Computed values

CsH2I (Pmmn), +1.6% biaxial strain in the (001) plane | DFT (LDA) | E(ε) − E(0) 1.159 meV/atom | mean biaxial stress (tension positive) 0.408 GPa
chalcopyrite AgTlSe2, -2.25% (100) biaxial strain | CAM-B3LYP | E(ε) − E(0) 4.358 meV/atom | mean biaxial stress (tension positive) -1.049 GPa
Sr4SnTe5 (I4/mmm), ε_[001] = +0.75%, uniaxial | DFT-r2SCAN | E(ε) − E(0) 0.524 meV/atom | uniaxial stress σ (positive in tension) 0.599 GPa
ordered NbAs0.5P0.5 (Pc), shear strain of +1.8% between the [100] and [010] directions | DFT-r2SCAN | E(ε) − E(0) 1.493 meV/atom | shear stress τ 1.600 GPa
Ga2NP (P3m1), -1.2% biaxial strain in the (10-10) plane | PET-OMat-S (machine-learned potential) | E(ε) − E(0) 3.259 meV/atom | mean biaxial stress (tension positive) -2.781 GPa
Ba2LaNbO6 (C2/m), ε_[010] = +2%, uniaxial | DFT-PBEsol | E(ε) − E(0) 2.637 meV/atom | uniaxial stress σ (positive in tension) 2.657 GPa
In3AsS3 (Cm), +1.5% uniaxial strain along [001] | DFT-PBEsol | E(ε) − E(0) 0.862 meV/atom | uniaxial stress σ (positive in tension) 0.672 GPa
scheelite-type scandium vanadate, -0.75% (001) biaxial strain | r²SCAN+rVV10 | E(ε) − E(0) 1.376 meV/atom | mean biaxial stress (tension positive) -2.864 GPa
Sn2PbSi (P-6m2), -3% uniaxial strain along [0001] | HSEsol | E(ε) − E(0) 8.794 meV/atom | uniaxial stress σ (positive in tension) -3.025 GPa
stannite-type Cu2CdSnTe4, +2.25% axial strain along [100] at fixed cross-section | DFT-r2SCAN | E(ε) − E(0) 3.058 meV/atom | uniaxial stress σ (positive in tension) 1.422 GPa
CdZn3Se2Te2 (Cm), +2.4% biaxial strain in the (001) plane | DFT-PBEsol | E(ε) − E(0) 6.969 meV/atom | mean biaxial stress (tension positive) 1.722 GPa
Pb2Cd2SSe3 (Pm), shear strain of +3.6% between the [001] and [010] directions | PET-MAD-S 1.6 (machine-learned potential) | E(ε) − E(0) 2.026 meV/atom | shear stress τ 0.723 GPa
R-niobium pentoxide (C2/m), -3% axial strain along [001] at fixed cross-section | PET-OMat-S (machine-learned potential) | E(ε) − E(0) 10.04 meV/atom | uniaxial stress σ (positive in tension) -8.021 GPa
Sr2Ga2Al2TeS7 (Cm), -1.2% uniaxial strain along [100] | DFT-r2SCAN | E(ε) − E(0) 0.566 meV/atom | uniaxial stress σ (positive in tension) -0.612 GPa
YSc3O8 (Cm), +0.8% (010) biaxial strain | DFT-r2SCAN | E(ε) − E(0) 1.204 meV/atom | mean biaxial stress (tension positive) 2.176 GPa
Zn2Cd3SSe4 (Imm2), +0.75% (001) biaxial strain | Stillinger-Weber (force field) | E(ε) − E(0) 0.880 meV/atom | mean biaxial stress (tension positive) 0.744 GPa